First-principles data

SrNi6Cu6 [Immm] by r2SCAN => average Bader volume per Sr atom 15.6 Å^3, average Bader volume per Ni atom 12.4 Å^3, average Bader volume per Cu atom 12.3 Å^3
Ba3BiSn2O9 [P-3m1] by r2SCAN => average Bader volume per Ba atom 22.7 Å^3, average Bader volume per Bi atom 13.7 Å^3, average Bader volume per Sn atom 9.8 Å^3, average Bader volume per O atom 13.7 Å^3
Pt6Bi2P [C2/m] by r2SCAN => average Bader volume per Pt atom 18.5 Å^3, average Bader volume per Bi atom 19.6 Å^3, average Bader volume per P atom 11.5 Å^3
Y6Pd2Si [P-62m] by r2SCAN => average Bader volume per Y atom 19.9 Å^3, average Bader volume per Pd atom 37.0 Å^3, average Bader volume per Si atom 36.8 Å^3